{"formula": "CdInGaSe₄", "sg": "I4̄, No. 82", "case": "Zn-on-Ga substitution, 1 in 5", "xc": "PBE", "substitutional energy [eV]": 1.08}
{"formula": "KSrVO₄", "sg": "Pnma, No. 62", "case": "Pb-on-Sr substitution, 1 in 4", "xc": "PBE", "substitutional energy [eV]": 4.22}
{"formula": "In2Al2P3As", "sg": "Pmm2", "case": "Ge substituting for Al (next to 4 P), 1 in 8", "xc": "PET-MAD-S 1.6 (machine-learned potential)", "substitutional energy [eV]": 1.66}
{"formula": "GeSiC₂", "sg": "P6̄m2, No. 187", "case": "Ga-on-Ge substitution, 1 in 9", "xc": "PET-OMat-S+D3(BJ) (machine-learned potential)", "substitutional energy [eV]": 0.77}
{"formula": "YCoGa₅", "sg": "P4/mmm, No. 123", "case": "Pd-on-Co substitution, 1 in 4", "xc": "PBE", "substitutional energy [eV]": -0.37}
{"formula": "polar orthorhombic ZrO₂", "case": "F-on-O substitution (3-fold site), 1 in 16", "xc": "r²SCAN+D3(BJ)-ATM", "remark": "doubtful: it includes the strain energy of another functional's geometry", "substitutional energy [eV]": 1.32}
{"formula": "MoSeTe", "sg": "P6̄m2, No. 187", "case": "Bi-on-Se substitution, 1 in 8", "xc": "rev-vdW-DF2", "substitutional energy [eV]": 1.89}
{"formula": "ZrNbC2", "sg": "R-3m", "case": "Mn substituting for Nb, 1 in 7", "xc": "PBE", "remark": "doubtful: it includes the strain energy of another functional's geometry", "substitutional energy [eV]": 2.58}
{"formula": "TiPBr", "sg": "P3m1", "case": "Ge substituting for P, 1 in 9", "xc": "SevenNet-l3i5 (machine-learned potential)", "remark": "doubtful: it includes the strain energy of another functional's geometry", "substitutional energy [eV]": 1.03}
{"formula": "GaAl3O6", "sg": "R3", "case": "F substituting for O (site 1 of 2), 1 in 24", "xc": "PBEsol", "substitutional energy [eV]": 2.72}
{"formula": "KNa4Cl5", "sg": "C2/m", "case": "Cd substituting for Na (site 1 of 2), 1 in 12", "xc": "PBE", "remark": "doubtful: it relaxed to a cell whose proportions differ from the given one's by over 8%", "substitutional energy [eV]": 3.16}
{"formula": "Si-XII", "case": "C substitutional (site 2 of 2), 1 in 32", "xc": "LDA", "remark": "doubtful: it includes the strain energy of another functional's geometry", "substitutional energy [eV]": 1.61}
{"formula": "rhombohedral Sb", "case": "Sn substitutional, 1 in 32", "xc": "PBEsol", "substitutional energy [eV]": -0.15}
{"formula": "FePb₂TaO₆", "sg": "Fm3̄m, No. 225", "case": "Zr-on-Fe substitution, 1 in 4", "xc": "WC", "remark": "doubtful: it includes the strain energy of another functional's geometry", "substitutional energy [eV]": -6.28}
{"formula": "Pt₃SSe₃Te₂", "sg": "P3m1, No. 156", "case": "Bi-on-Se substitution (site 3 of 3), 1 in 12", "xc": "PET-OMAD-S (machine-learned potential)", "remark": "doubtful: it includes the strain energy of another functional's geometry", "substitutional energy [eV]": 0.40}
{"formula": "ZrTi2N3", "sg": "I4/mmm", "case": "Nb substituting for Ti, 1 in 10", "xc": "LDA", "remark": "doubtful: it includes the strain energy of another functional's geometry", "substitutional energy [eV]": 1.36}
{"formula": "TaNbW₂C₄", "sg": "P3m1, No. 156", "case": "Bi-on-Nb substitution, 1 in 4", "xc": "LAK", "remark": "doubtful: it includes the strain energy of another functional's geometry", "substitutional energy [eV]": 8.20}
{"formula": "Cu₆Hg₃As₄S₁₂", "sg": "R3, No. 146", "case": "O-on-S substitution (site 4 of 4), 1 in 12", "xc": "PBEsol", "substitutional energy [eV]": -0.61}
{"formula": "2H-MoS₂", "case": "P-on-S substitution, under +0.75% of biaxial strain in the (0001) plane, 1 in 16", "xc": "PBE+D3(BJ)", "substitutional energy [eV]": 1.70}
{"formula": "Li₇Sn₂", "sg": "Cmmm, No. 65", "case": "In-on-Sn substitution (next to 14 Li), 1 in 8", "xc": "PBE+rVV10L", "remark": "doubtful: it includes the strain energy of another functional's geometry", "substitutional energy [eV]": 0.86}
{"formula": "cubic Laves phase NbCo₂", "case": "Ti-on-Nb substitution, 1 in 8", "xc": "PBE", "substitutional energy [eV]": -0.41}
{"formula": "CoNi₂Si₆", "sg": "Immm, No. 71", "case": "Al-on-Si substitution (next to 2 Co and 2 Ni), 1 in 24", "xc": "PBEsol", "substitutional energy [eV]": -0.24}
{"formula": "GaAlBi₂", "sg": "P1, No. 1", "case": "As-on-Bi substitution (site 6 of 6), 1 in 12", "xc": "MACE-MPA-0 (machine-learned potential)", "substitutional energy [eV]": -0.62}
{"formula": "η-MgZn₂", "sg": "P6₃/mmc, No. 194", "case": "Sc-on-Mg substitution, 1 in 12", "xc": "PET-MAD-S 1.6 (machine-learned potential)", "substitutional energy [eV]": -1.00}